Simulation summary

With PBE0, we obtain for tetragonal Li₂CoSiO₄ (lithium cobalt orthosilicate) in I4̄2m a band gap by PBE0 of 5.38 eV.